First-principles data

## tetragonal perovskite PbTiO3, +1.5% axial strain along [110] at fixed cross-section
DFT-PBE results
⟨dNN⟩: 1.996 Å
shortest center-to-vertex distance in the Ti coordination polyhedron: 1.742 Å
longest center-to-vertex distance in the Ti coordination polyhedron: 1.742 Å

## LiAgClBr (P4/mmm), +2.4% biaxial strain in the (100) plane, other dimensions held
DFT-PBE results
⟨dNN⟩: 2.831 Å
shortest center-to-vertex distance in the Li coordination polyhedron: 2.831 Å
longest center-to-vertex distance in the Li coordination polyhedron: 2.870 Å

## La3AgGeS7 (P6_3, hexagonal), ε_biax = +2% in the (0001) plane, all other strains zero
DFT-r2SCAN results
⟨dNN⟩: 2.488 Å
shortest center-to-vertex distance in the Ag coordination polyhedron: 2.465 Å
longest center-to-vertex distance in the Ag coordination polyhedron: 2.465 Å

## GeSi9 (I-4m2, tetragonal), lattice fixed to that of SnSi9
DFT-PBEsol results
⟨dNN⟩: 2.397 Å
average distance from the Ge site to its 4 nearest neighbors: 2.425 Å

## SnSi3C2Ge2 (Pmm2, orthorhombic), ε_biax = +3% in the (001) plane, all other strains zero
DFT-r2SCAN results
⟨dNN⟩: 2.116 Å
shortest center-to-vertex distance in the Ge coordination polyhedron: 2.417 Å
longest center-to-vertex distance in the Ge coordination polyhedron: 2.464 Å

## WSe2, ultrathin sheet, biaxially strained in plane by -1.2%
DFT-PBE results
⟨dNN⟩: 2.554 Å
thickness between the outermost atoms: 3.806 Å
shortest center-to-vertex distance in the W coordination polyhedron: 2.526 Å
longest center-to-vertex distance in the W coordination polyhedron: 2.777 Å

## 2H-WTe2 (P63/mmc), -4.5% biaxial strain in the (0001) plane, other dimensions held
rev-vdW-DF2 results
⟨dNN⟩: 2.718 Å
shortest center-to-vertex distance in the W coordination polyhedron: 2.718 Å
longest center-to-vertex distance in the W coordination polyhedron: 2.718 Å

## In3AlGaN2P3 (Cm), on the lattice of In3AlGaN2As3
DFT-PBE results
⟨dNN⟩: 2.227 Å
average distance from the P site to its 4 nearest neighbors: 2.541 Å

## FeCoB2 (P2_1/m, monoclinic), ε_biax = +1.6% in the (001) plane, all other strains zero
DFT-PBE results
⟨dNN⟩: 1.974 Å
shortest center-to-vertex distance in the B coordination polyhedron: 1.829 Å
longest center-to-vertex distance in the B coordination polyhedron: 1.838 Å

## PbO, ultrathin sheet, lattice fixed to that of SnO
DFT-r2SCAN results
⟨dNN⟩: 2.278 Å
thickness between the outermost atoms: 2.546 Å
average distance from the Pb site to its 4 nearest neighbors: 2.278 Å

## alpha-Ga4GeO8, [010]–[001] shear strain: +2.25%
DFT-r2SCAN results
⟨dNN⟩: 1.853 Å
shortest center-to-vertex distance in the O coordination polyhedron: 1.824 Å
longest center-to-vertex distance in the O coordination polyhedron: 2.080 Å

## SnZnS2, ultrathin sheet
DFT-r2SCAN results
⟨dNN⟩: 2.423 Å
thickness between the outermost atoms: 4.777 Å
lattice parameter a: 3.827 Å
average distance from the S site to its 3 nearest neighbors: 2.423 Å

## SnCdSeTe (P4/mmm, tetragonal), lattice fixed to that of SnGeSeTe
DFT-r2SCAN results
⟨dNN⟩: 2.987 Å
average distance from the Cd site to its 6 nearest neighbors: 3.005 Å

## SnSi3 (P3m1), on the lattice of GeSi3
DFT-PBEsol results
⟨dNN⟩: 2.324 Å
average distance from the Sn site to its 4 nearest neighbors: 2.451 Å

## NaLaPb2O6 (I-42m, tetragonal), lattice fixed to that of NaLaTi2O6
DFT-r2SCAN results
⟨dNN⟩: 2.060 Å
average distance from the Pb site to its 6 nearest neighbors: 2.010 Å

## SiC (P3m1, trigonal), [0001]–[1-100] shear strain: +2.25%
DFT-PBEsol results
⟨dNN⟩: 1.880 Å
shortest center-to-vertex distance in the Si coordination polyhedron: 1.878 Å
longest center-to-vertex distance in the Si coordination polyhedron: 1.895 Å